Calculations on α-cristobalite silicon(IV) oxide in No. 92 with DFT (LDA) (remark: doubtful: it includes the strain energy of another functional's geometry) yield an energy relative to the P6222 structure of -0.87 meV/atom.